HSE12s gives In₂Sc₃P₄N in Cm, monoclinic a calculated band gap of 0.00 eV.
HSE predicts that Ca₂Au in I4/mmm, tetragonal (in the unit cell of Ca₂Rh) has a calculated band gap of 0.00 eV.